| Compound | Case | Theory | Remark | Quadrupole coupling C_Q of ¹⁷O [MHz] |
|---|---|---|---|---|
| InGaZnO4 with an amorphous structure | O atom (bonded to 2 In, 1 Ga and 1 Zn; 3.81 Å from the defect) at an O vacancy holding two H (charge +2; as one H on metal and a hydroxyl; the missing O was bonded to 1 In and 2 Ga; nearest metals Ga at 1.9 Å, Ga at 2.1 Å, In at 2.3 Å, Zn at 2.9 Å and Zn at 3.1 Å) | HSE06 on r2SCAN geometries | such values missed their lab check; a learned potential made the glass; includes a lasting rearrangement of the glass | 5.16 |